Calculated properties

Crystal & Case & Functional & Remark & IR band intensity per simulation cell (electric field along the surface normal) [km/mol] \\
\hline
hydroxylated (101) face of α-cristobalite SiO₂ with 4.9 OH nm⁻² present as single silanols & band of the skeletal bend at C bonded to O and Ru (mixed with the skeletal bend at Ru bonded to seven C and O; the 3rd highest in wavenumber of 3 such; one mode per cell) at the reacting site before the step O-Ru(C5H5)(CO)2* + H2O → O-Ru(OH)(CO)2* + CpH (earlier: RuCpEt(CO)2 binds at O-H and loses Et as C2H6), slab model with a cell area of 1.6 nm² & rev-vdW-DF2 & not checked against measurements & 5.4 \\